formula & space group & case & method & remark & energy of substitution [eV] \\
\hline
VTiCN & R3m & Nb substituting for Ti, 1 in 7 & PET-OMat-S (machine-learned potential) & - & 1.3 \\
manganese titanium tin oxide (Mn2TiSnO6) & R3, #146 & Sc incorporated on the Ti sublattice, site fraction 1/4 & DFT (r2SCAN) & doubtful: it includes the strain energy of another functional's geometry & -0.1 \\